Simulation summary

r2SCAN+U gives rhombohedral Sr6YFe(BO3)6 in R-3, rhombohedral a mean on site force constant (Sr) of 115 N/m, a mean on site force constant (Y) of 238 N/m, a mean on site force constant (Fe) of 257 N/m, a mean on site force constant (B) of 617 N/m and a mean on site force constant (O) of 299 N/m.

DFT (r2SCAN) gives monoclinic AgVAsO6 in C2/c, monoclinic a mean on site force constant (Ag) of 158 N/m, a mean on site force constant (V) of 395 N/m, a mean on site force constant (As) of 485 N/m and a mean on site force constant (O) of 241 N/m.

r2SCAN+rVV10 predicts that trigonal Bi4MgTe7 in P-3m1, trigonal has a mean on site force constant (Bi) of 76 N/m, a mean on site force constant (Mg) of 42 N/m and a mean on site force constant (Te) of 69 N/m.

DFT (r2SCAN) predicts that C15 ZrMo2 in Fd-3m, cubic has a mean on site force constant (Zr) of 153 N/m and a mean on site force constant (Mo) of 206 N/m.

DFT (r2SCAN) predicts that triclinic Y2CuGe4O12 in P-1, triclinic has a mean on site force constant (Y) of 239 N/m, a mean on site force constant (Cu) of 206 N/m, a mean on site force constant (Ge) of 582 N/m and a mean on site force constant (O) of 268 N/m.

r2SCAN+rVV10 gives monoclinic BiCdO2Cl in P2_1/m, monoclinic a mean on site force constant (Bi) of 249 N/m, a mean on site force constant (Cd) of 125 N/m, a mean on site force constant (O) of 169 N/m and a mean on site force constant (Cl) of 51 N/m.

r2SCAN+rVV10 predicts that monoclinic Ba2SnS4 in P2_1/c, monoclinic has a mean on site force constant (Ba) of 63 N/m, a mean on site force constant (Sn) of 252 N/m and a mean on site force constant (S) of 102 N/m.

DFT (r2SCAN) gives monoclinic Ba2Ag(BO3)2 in C2/m, monoclinic a mean on site force constant (Ag) of 205 N/m, a mean on site force constant (Ba) of 97 N/m, a mean on site force constant (B) of 581 N/m and a mean on site force constant (O) of 274 N/m.